compound	space group	case	functional	distance between Ti and its nearest neighbor As in the +1 charge state [Å]	off-center displacement of Ti (charge state +1) [Å]	distance between Ti and its nearest neighbor As in the 0 charge state [Å]	off-center displacement of Ti (charge state 0) [Å]	distance between Ti and its nearest neighbor As in the -1 charge state [Å]	off-center displacement of Ti (charge state -1) [Å]
cubic ordered In0.25Al0.75As	#215	Ti-for-Al substitution, ordered alloy	r²SCAN	2.49	0.01	2.54	0.01	2.57	0.00